Simulation summary

Compound  Symmetry  Theory  Remark  Result
PtMn  Pmma  r2SCAN-L  not the ground state  magnetic moment 2.24 μB/atom
BaKSb  F-43m  RPA@r2SCAN  -  ΔH_f -0.92 eV/atom